| Compound | System | Functional | Remark | Result |
|---|---|---|---|---|
| O at the Ir(111)/bcc Ta(110) coincidence interface | one solute atom per 0.77 nm², matched at 6:5 surface cells, rotated by 19.5°, Ta strained by 0.8% and -1.3% | PBEsol | not checked against measurements; an idealized interface, with no sites tried inside the Ta | minimum segregation energy over all sites, relative to a substitutional site in bulk Ir (negative if bound) -5.62 eV |
| regular O site near the interface between amorphous In3GaZn2O8 and amorphous HfO2 on top of it | 2.0 Å into the amorphous HfO2 from interface 1, total charge +1, reaction: O-H → H on another O, sought towards the channel's middle | r²SCAN + harmonic transition-state theory | one path at one site in one model; only H's modes are counted, with one too many at the saddle; no tunnelling; not checked against measurements | forward H/D kinetic isotope effect at 125 °C 1.1; forward H/D kinetic isotope effect at 400 °C 1.0 |
| ZnCl2⁻ + PH3 channel of dissociative attachment to ZnCl2(PH3) in the gas phase | - | r²SCAN-D4//ωB97X-D3(BJ) | not checked against measurements | 0 K thermochemical limit for the reaction -0.74 eV |
| H⁺-consuming complexation of aqueous [Ti(OH)4(H2O)2] by CH3O3S⁻ yielding [Ti(CH3O3S)(OH)3(H2O)2] and H2O | ligand, in any protonation state: methanesulfonate | LC-ωPBE-D3(BJ)/SMD//B3LYP-D4 with no outer waters and a literature proton hydration energy | not checked against measurements, and ωB97M-V/SMD's mean absolute error on binding constants is 8.1 log units | logarithmic equilibrium constant log K at 25 °C 7.9 |